compound & symmetry & system & functional & remark & result \\
\hline
ZrTaSi2 & Pmc21 & - & DFT-PBE & - & density of states within about 0.2 eV of the Fermi level 0.415 states/eV per atom \\
NiSe & Fm-3m & ε_biax = +1.5% in the (001) plane, all other strains zero & DFT-PBE & - & density of states within about 0.2 eV of the Fermi level 0.813 states/eV per atom; mean Fermi velocity 6.495 10⁵ m/s; energy relative to the unstrained cell 6.018 meV/atom; mean in-plane stress, positive in tension 3.676 GPa \\
WReO6 & P4/mmm & +1% uniaxial strain parallel to [001] & AM05 & - & density of states within about 0.2 eV of the Fermi level 0.164 states/eV per atom; energy relative to the unstrained cell 2.747 meV/atom; uniaxial stress, positive in tension 6.389 GPa \\
B1 HfC & - & -1% uniaxial strain parallel to [001] & DFT-PBE & - & density of states within about 0.2 eV of the Fermi level 0.141 states/eV per atom; energy relative to the unstrained cell 1.943 meV/atom; uniaxial stress, positive in tension -5.006 GPa \\
HfMoC2 & P4/mmm & - & DFT-PBE & - & density of states within about 0.2 eV of the Fermi level 0.414 states/eV per atom; mean Fermi velocity 6.489 10⁵ m/s \\
Zr3VC4 & Pm-3m & (110) plane strained biaxially by -2% & WC & - & density of states within about 0.2 eV of the Fermi level 0.343 states/eV per atom \\
Pt3Cu2Hg3 & P4mm & (001) plane strained biaxially by -0.5% & DFT-PBEsol & - & density of states within about 0.2 eV of the Fermi level 0.367 states/eV per atom; energy relative to the unstrained cell 0.407 meV/atom; mean in-plane stress, positive in tension -0.561 GPa \\
AuPAsI & Pmm2 & - & PBEsol+SOC & - & density of states within about 0.2 eV of the Fermi level 0.472 states/eV per atom; mean Fermi velocity 7.098 10⁵ m/s \\
TiMoS2Se2 & Pm & - & PBE+D3(BJ) & - & density of states within about 0.2 eV of the Fermi level 0.603 states/eV per atom \\
Ta3PtSi4 & Pm & - & DFT-PBEsol & - & density of states within about 0.2 eV of the Fermi level 0.501 states/eV per atom \\
hexagonal close-packed Zn & - & +2% axial strain along [0001] at fixed cross-section & DFT-PBEsol & - & density of states within about 0.2 eV of the Fermi level 0.188 states/eV per atom; uniaxial stress, positive in tension 2.983 GPa \\
hcp Rh & P63/mmc & - & DFT (LDA) & - & density of states within about 0.2 eV of the Fermi level 1.546 states/eV per atom; mean Fermi velocity 4.291 10⁵ m/s \\
MnFeB2 & P21/m & (001) plane strained biaxially by +1% & DFT-PBEsol & - & density of states within about 0.2 eV of the Fermi level 0.518 states/eV per atom; spin polarisation near the Fermi level -55.86 %; largest spin moment on one atom 1.662 μB; energy relative to the unstrained cell 2.428 meV/atom; mean in-plane stress, positive in tension 4.875 GPa \\
CuSe2 & Pnnm & +1.6% biaxial strain in the (001) plane & DFT-PBEsol & - & density of states within about 0.2 eV of the Fermi level 0.480 states/eV per atom; energy relative to the unstrained cell 3.642 meV/atom; mean in-plane stress, positive in tension 1.991 GPa \\
PtCoOSe & R3m & +2.25% uniaxial strain parallel to [1-100] & DFT-PBEsol & doubtful & density of states within about 0.2 eV of the Fermi level 0.476 states/eV per atom \\
Hf3Ru2CoAs3 & Amm2 & ε_biax = +1.5% in the (001) plane, all other strains zero & WC & - & density of states within about 0.2 eV of the Fermi level 0.517 states/eV per atom \\
ScCrGa2 & P4/mmm & - & DFT (LDA) & not the ground state & density of states within about 0.2 eV of the Fermi level 0.762 states/eV per atom; mean Fermi velocity 2.884 10⁵ m/s; spin polarisation near the Fermi level 12.08 %; largest spin moment on one atom 2.321 μB \\
HfTa2TiSi4 & Pmmm & at 10 GPa & PW91 & - & density of states within about 0.2 eV of the Fermi level 0.460 states/eV per atom \\
TaAl3 & P4/mmm & - & DFT-PBE & - & density of states within about 0.2 eV of the Fermi level 0.420 states/eV per atom; mean Fermi velocity 5.889 10⁵ m/s \\
Pd2CrNiO4 & P2/m & - & DFT-PBEsol & - & density of states within about 0.2 eV of the Fermi level 0.574 states/eV per atom \\
L12-ordered Fe3Pd & - & at 3 GPa, starting from the P4/mmm structure & RPBE & - & density of states within about 0.2 eV of the Fermi level 1.070 states/eV per atom; mean Fermi velocity 2.870 10⁵ m/s; spin polarisation near the Fermi level -75.40 %; largest spin moment on one atom 2.715 μB; enthalpy relative to the Pm-3m structure 0.00 meV/atom \\
Ru3Pt & Pm-3m & - & DFT-PBEsol & - & density of states within about 0.2 eV of the Fermi level 0.998 states/eV per atom; mean Fermi velocity 5.884 10⁵ m/s; shear modulus (Hill average) 208.9 GPa; Young's modulus (Hill average) 519.1 GPa; elastic constant C11 542.9 GPa; elastic constant C44 254.9 GPa \\
ZrTe2 & - & nanosheet, +1% uniaxial strain along the shortest lattice vector & DFT-r2SCAN & - & density of states within about 0.2 eV of the Fermi level 0.276 states/eV per atom \\
HfVN2 & P4/mmm & - & DFT-PBE & not the ground state & density of states within about 0.2 eV of the Fermi level 0.699 states/eV per atom; mean Fermi velocity 3.637 10⁵ m/s; spin polarisation near the Fermi level 49.65 %; largest spin moment on one atom 1.350 μB \\
SbAlPAs & P3m1 & - & DFT-PBEsol & - & density of states within about 0.2 eV of the Fermi level 0.214 states/eV per atom; mean Fermi velocity 4.986 10⁵ m/s \\
AuAg & P-6m2 & - & WC & - & density of states within about 0.2 eV of the Fermi level 0.300 states/eV per atom \\
ordered Mg0.5Zn2.5Sb2 & P-42m & - & DFT-PBE & doubtful & density of states within about 0.2 eV of the Fermi level 0.217 states/eV per atom \\
TiW2VSi4 & Pmm2 & - & DFT-PBE & - & density of states within about 0.2 eV of the Fermi level 0.558 states/eV per atom \\
Ti3Co3Ge2Si & P-6 & +1.5% shear strain between [11-20] and [1-100] & r²SCAN+rVV10 & - & density of states within about 0.2 eV of the Fermi level 0.696 states/eV per atom \\
Sr2TiNbO6 & P4/mmm & - & DFT-PBEsol & - & density of states within about 0.2 eV of the Fermi level 0.195 states/eV per atom \\
rutile WO2 & - & (110) plane strained biaxially by -2% & r²SCAN+SOC & - & density of states within about 0.2 eV of the Fermi level 0.206 states/eV per atom \\
ordered TiGa0.5Al0.5 & Pmmm & ε_biax = +2% in the (001) plane, all other strains zero & DFT-PBEsol & - & density of states within about 0.2 eV of the Fermi level 0.872 states/eV per atom \\